Calculated properties

Bi3GeSbSe8Sn, 2D form by GGA-PBEsol -> mixing energy relative to isostructural SnGeBi4Se8 and SnGeSb4Se8 sheets -0.449 meV atom⁻¹